In the lab, BN (P63mc) shows a bulk modulus of 400 GPa (wurtzite, 300 K).
Q: What does r2SCAN give for w-BN (P63mc)?
A: The incompressibility is 392 GPa.